Within PBEsol+U, rhombohedral gadolinium orthogallate (GdGaO3) [R3c] (remark: doubtful: it includes the strain energy of another functional's geometry) is found to have an energy of mixing from Ga2O3 and Gd2O3 in the R-3c structure of -21.61 meV/atom.